Calculated properties

compound & space group & functional & magnetic moment per atom [μ_B/atom] \\
\hline
tetragonal Nb6NiCu & I4/mmm & r²SCAN & 0.00 \\
CaTi2Sb2O & P4/mmm & r²SCAN & 0.00 \\
monoclinic LiTl2US4 & P2/m & r²SCAN & 0.00 \\
monoclinic Sr6RhZn2 & P21/c & r²SCAN & 0.05 \\
tetragonal Y5InAl2 & I4/mcm & r²SCAN & 0.17 \\
tetragonal NaPuAsO & P4/nmm & r²SCAN & 1.01 \\
orthorhombic CaFeAmO4 & Cmc21 & r²SCAN+U & 0.86 \\
rhombohedral Rb4LiCe3Te8 & R-3m & r²SCAN+rVV10 & 0.00 \\
rhombohedral Rb6RuF12 & R-3 & r²SCAN & 0.21 \\
Cs2KCeCl6 & Fm-3m & r²SCAN+U & 0.10 \\
monoclinic Pb2PtPuO6 & C2/m & r²SCAN & 0.00 \\
ZnVO3 & Pnma & r²SCAN+U & 0.00 \\
tetragonal NiRh18Zn10B8 & P4/mbm & r²SCAN & 0.05 \\
monoclinic La2FeN3 & C2/c & r²SCAN & 0.00 \\
amarantite Fe2O(SO4)2·7H2O & - & r²SCAN+U+rVV10 & 0.00 \\
monoclinic C12H6MnN2O4 & C2/c & r²SCAN+rVV10 & 0.00 \\